| crystal | symmetry | method | result |
|---|---|---|---|
| Na4SnSi2Se6 | C2 | DFT (r2SCAN) | energy of formation -0.97 eV per atom |
| La2MgIr4P3 | P-4m2 | DFT (r2SCAN) | absorption of a small sphere in water (400 to 700 nm) 11 μm²/μm³; absorption of a small sphere in water (700 to 1350 nm) 5.5 μm²/μm³ |
| Cs4PoSe | P4/mmm, no. 123 | r2SCAN shifted to the HSE06 gap + SOC | calculated onset above band gap 0.34 eV; onset of direct absorption at 10 per μm 2.81 eV; direct absorption at 589 nm 0.56 per μm; efficiency of an ideal solar cell 0.5 μm thick by direct absorption 17.1 % |
| MgCr2S4 | Fd-3m, no. 227 | DFT (r2SCAN) | mean spins with what they induce (Cr) 3 μB |
| GdC6N9 | Cmcm, no. 63 | DFT (r2SCAN) | gap slope with pressure 101 meV/GPa; calculated gap slope with log volume -2.01 eV; log moment slope with log volume -0.01; hydrostatic bulk modulus 20.0 GPa |
| Mg2ZnGa2 | Amm2, no. 38 | DFT (r2SCAN) | mean Bader basin volume (Mg) 6.7 Å³; mean Bader basin volume (Zn) 21.6 Å³; mean Bader basin volume (Ga) 27.1 Å³ |
| Pr6CoBr10 | P-1, no. 2 | r2SCAN+rVV10 | shear modulus 10.0 GPa; Young's modulus 25.6 GPa; Poisson ratio 0.27; density 4.92 g/cm³; hydrostatic bulk modulus 18.0 GPa; universal anisotropy index 2.7 |
| Sc2V2O7 | Fd-3m, no. 227 | r2SCAN+U | effective density of valence states at 300 K 4.7e+20 per cm³; distance to the next valence band of its spin 0.00 eV; distance to the valence top of the other spin 1.11 eV |